First-principles data

compound; system; functional; remark; BE(C 1s) relative to E_vac of the surface prior to adsorption (single-line experimental calibration) [eV]
α-cristobalite SiO2(101) with 4.9 single silanols per nm²; "C atom (in a molecule with no bond to the surface; bonded to 3 H and N; one of 2 alike) of intact adsorbed HNMe2, coverage 0.61 per nm²"; r2SCAN ΔSCF on r2SCAN+rVV10 geometries; its lab check passed, but had no case like this; 291.32